DFT results

PBE0 run on ZnCdN4F4 [C2/m] (remark: doubtful: it includes the strain energy of another functional's geometry) finished: alloy formation enthalpy from the C2/m parent compounds ZnN2F2 and CdN2F2 = 7.664 meV/atom